{"formula": "yellow thallium monoiodide", "xc": "rev-vdW-DF2", "isotropic shear modulus μ (Hill approximation) [GPa]": 7.21, "Young's modulus (Voigt–Reuss–Hill average) [GPa]": 18.74, "ν_H": 0.300}
{"formula": "1T-platinum(IV) selenide", "sg": "P-3m1", "case": "in the PtS2 lattice", "xc": "DFT-LDA", "remark": "doubtful: it relaxed to a cell whose proportions differ from the given one's by over 8%", "DOS near E_F (about ±0.2 eV) [states/eV per atom]": 0.281, "average band velocity magnitude at E_F [10⁵ m/s]": 5.335}
{"formula": "lithium scandium oxide (LiScO2)", "sg": "P-6m2", "xc": "DFT (PBE)", "bulk modulus K [GPa]": 130}
{"formula": "Ba2O6RuTa", "sg": "Fm-3m", "xc": "DFT (PBEsol)", "mean atomic volume [Å3/atom]": 13.0}
{"formula": "Co2NiSi6", "sg": "Cmcm", "xc": "r2SCAN meta-GGA", "remark": "doubtful: it includes the strain energy of another functional's geometry", "E_form [eV per atom]": -0.43}
{"formula": "FePr2RuSi2", "sg": "P-4m2", "xc": "DFT (PBEsol)", "remark": "doubtful", "net magnetization [μB per atom]": 0.68}
{"formula": "α-lithium metagallate", "case": "[11-20] axis strained uniaxially by +1.2%", "xc": "r2SCAN meta-GGA", "strain-induced change in total energy [meV/atom]": 1.010, "σ_uniaxial (tensile > 0) [GPa]": 3.557}
{"formula": "GaInO3", "sg": "R-3", "case": "under +2.25% shear between [1-100] and [11-20]", "xc": "DFT-LDA", "remark": "doubtful", "m_h* (harmonic average over directions) [m0]": 1.563}